First-principles data

HSEsol predicts that GST-225 (Ge2Sb2Te5) (Cm, #8) has a calculated band gap of 0.00 eV. Experiment gives Ge2Sb2Te5 (hexagonal) an optical gap of 0.5 eV (degenerate p-type, Burstein-Moss shifted).

r2SCAN gives MgNi2O3 (P-3m1, #164) (under biaxial strain of -3% in the (0001) plane) (remark: doubtful) an electron band mass of 1.42 m_0.

rVV10 predicts that W3MoTe8 (P-6m2, #187) has a K0 of 41 GPa.

WC gives SnSi3O8 (C2/m, #12) a harmonic average of the effective mass of holes over crystal directions of 1.306 m_0.